Crystal	Space group	Case	Method	Result
Co5CrGa4	P4/mmm, No. 123	(110)-oriented surface, 8.0 Å thick film	optPBE-vdW	vacuum work function 4.9 eV
Cu3Ni8	C2/m, No. 12	neutral antisite Cu on the Ni sublattice (Cu(Ni)) (next to 2 Cu and 10 Ni), 33-atom cell, Ni-rich growth conditions	DFT (r2SCAN)	formation enthalpy -0.1 eV
SbTi3	Pm-3m, No. 221	-	DFT (r2SCAN)	a 4.145 Å; ρ_calc 6.188 g cm⁻³; mean NN distance 2.931 Å; shortest interatomic contact 2.931 Å
Mg3IrAu2	P4/mmm	Zn substituting for Mg (next to 4 Au, 4 Ir and 6 Mg), 1 in 12	optB88-vdW	density of states N(E) averaged over approximately E_F ± 0.4 eV 0.297 states/eV per atom
Ag3Cu2	R-3m, No. 166	(10-11)-oriented surface, 12.0 Å thick film	hybrid DFT (HSE06)	vacuum work function 4.1 eV
Ag5Pt	P-62m, No. 189	(10-10)-oriented surface, 4.3 Å thick film	DFT (r2SCAN)	surface energy γ 1.1 J m⁻²
GaRu2Sc4Zn	R-3m, No. 166	(11-20)-oriented surface, 4.6 Å thick film	DFT (r2SCAN)	calculated band gap 0.0 eV
rock-salt InN	-	F substituting for N (F(N)), substitution level 1/16	DFT-PBEsol	density of states N(E) averaged over approximately E_F ± 0.4 eV 0.091 states/eV per atom